compound  space group  theory  result
ScInTe$_{3}$  Cmc2$_{1}$  Boltzmann equation in r²SCAN+rVV10  relative coherence contribution to the lattice thermal conductivity at 300 K (BTE, r2SCAN) 2.32 %; r2SCAN BTE mode-averaged phonon linewidth normalized by frequency at 300 K 1.70 %
ScGaO$_{3}$  P6$_{3}$cm  Boltzmann equation in r²SCAN  relative coherence contribution to the lattice thermal conductivity at 300 K (BTE, r2SCAN) 6.24 %; lattice thermal conductivity anisotropy ratio κ$_{max}$/κ$_{min}$ at 300 K (BTE, r2SCAN) 1.04; 300 K lattice thermal conductivity (LTC) in the lowest-κ direction from r2SCAN Boltzmann transport calculations 12.85 W/(m·K); r2SCAN BTE mode-averaged phonon linewidth normalized by frequency at 300 K 1.74 %; average lattice thermal conductivity at 300 K (r2SCAN) 13.0 W/(m·K)
Ba$_{2}$ZnAs$_{2}$  Ibam  Boltzmann equation in r²SCAN  relative coherence contribution to the lattice thermal conductivity at 300 K (BTE, r2SCAN) 8.00 %; lattice thermal conductivity anisotropy ratio κ$_{max}$/κ$_{min}$ at 300 K (BTE, r2SCAN) 1.53; 300 K lattice thermal conductivity (LTC) in the lowest-κ direction from r2SCAN Boltzmann transport calculations 1.15 W/(m·K); r2SCAN BTE mode-averaged phonon linewidth normalized by frequency at 300 K 2.60 %; average lattice thermal conductivity at 300 K (r2SCAN) 1.4 W/(m·K)
LaScGe$_{2}$O$_{7}$  C2  Boltzmann equation in r²SCAN  relative coherence contribution to the lattice thermal conductivity at 300 K (BTE, r2SCAN) 9.09 %; lattice thermal conductivity anisotropy ratio κ$_{max}$/κ$_{min}$ at 300 K (BTE, r2SCAN) 1.59; 300 K lattice thermal conductivity (LTC) in the lowest-κ direction from r2SCAN Boltzmann transport calculations 2.99 W/(m·K); r2SCAN BTE mode-averaged phonon linewidth normalized by frequency at 300 K 2.28 %; average lattice thermal conductivity at 300 K (r2SCAN) 3.83 W/(m·K)